First-principles data

tetragonal triuranium silicide by r2SCAN → spin moment at the U site 0.56 Bohr magnetons